DFT results

r2SCAN gives NaBi2RhO6 (sodium bismuth rhodium oxide) (R3, rhombohedral) an electrons per atom (filled shells, Bi 6s) of 1.6, a band centre from the valence band top (filled shells, Bi 6s) of -9.20 eV, an electrons per atom (filled shells, Bi 6p) of 1.2, a band centre from the valence band top (filled shells, Bi 6p) of -4.86 eV, an electrons per atom (filled shells, Rh 4d) of 7.1 and a band centre from the valence band top (filled shells, Rh 4d) of -2.90 eV.
r2SCAN gives intermetallic YZrAg4 (P4/mmm, tetragonal) a resistivity times mean free path along worst axis of 68.9 ×10⁻¹⁶ Ω m².